With DFT (LDA), we obtain for the (010) surface of CoWP [Pnma] (7.5 Å film) an electron work function of 4.91 eV.